Formula	Symmetry	Functional	Result
rhombohedral Li4Ce3YSe8	R-3m, No. 166	HSE06	computed band gap 2.4 eV
orthorhombic Cs4Mg3F10	Cmce, No. 64	r²SCAN	E_f -3.4 eV/atom